r2SCAN with spin–orbit coupling predicts that LiAg₄Cl₅ (P3m1) has a valence-band spin splitting of 21 meV, a k-linear spin-splitting coefficient of the valence band of 0.26 eV Å and a spin-splitting energy ΔE (CB) of 0.00 meV.

r2SCAN+rVV10 gives NaP2Po (P21/m) a mean Bader basin volume V_Bader of Na of 10.7 Å^3, a mean Bader basin volume V_Bader of P of 22.7 Å^3 and a mean Bader basin volume V_Bader of Po of 48.3 Å^3.